Calculated properties

rev-vdW-DF2 on r2SCAN+rVV10 geometries gives the reaction Si-N + H2 → Si-H + H-N of one molecule with one Si-N bond in amorphous SiBCN containing 8 atomic percent hydrogen (modeled as Si28B24N54C8H10) (attack at the Si of one SiN4 unit, on a typical 1.77 Å bond whose leaving N is linked to 1 B and 2 Si at 110° and 130° to it) (remark: not checked against measurements; the glass is a bond-switching model; this glass's gap and easiest reactions may be those of defects) an energy of the unreacted molecule adjacent to the bond vs. the isolated molecule and guest-free glass of -0.19 eV.
r2SCAN on r2SCAN+rVV10 geometries predicts that the reaction Si-O + HF → Si-F + H-O of one molecule with one Si-O bond in organosilicate glass (SiCOH) with one methyl group to each Si (modelled as Si22C22O33H66) (at one 1.63 Å bond picked for a low product, with the attacked Si bonded to 3 O and 1 C, and the leaving O to 2 Si at an angle of 135° to the bond) (remark: not checked against measurements; the glass is a bond-switching model) has an energy of the unreacted molecule adjacent to the bond vs. the isolated molecule and guest-free glass of -0.12 eV.
rev-vdW-DF2 on r2SCAN+rVV10 geometries predicts that the reaction Si-CH3 + HCl → Si-Cl + CH4 of one molecule with one Si-CH3 bond in porous OSG low-k dielectric (SiCOH) with Si:CH3 = 3:2 (represented by Si27C18O45H54) (at one 1.84 Å bond picked for a low transition state, with the attacked Si bonded to O at 1.61, O at 1.63, O at 1.63 and C at 1.84 Å, and the leaving C to 3 H and 1 Si at angles of 111°, 111° and 112° to the bond) (remark: not checked against measurements; the glass is a bond-switching model) has an energy of the unreacted molecule adjacent to the bond vs. the isolated molecule and guest-free glass of -0.43 eV.
r2SCAN+rVV10 gives the reaction B-O + H2O → B-OH + H-O of one molecule with one B-O bond in BPSG dielectric containing three boron and two phosphorus atoms per 14 silicon atoms (represented by Si28B6P4O75) (for one 1.37 Å B–O bond chosen for a low-energy transition state, attacked B bonded to 3 O, leaving O bonded to 1 B and 1 Si with a bond angle of 123°) (remark: not checked against measurements; the glass is a bond-switching model) an energy of the unreacted molecule adjacent to the bond vs. the isolated molecule and guest-free glass of -0.73 eV.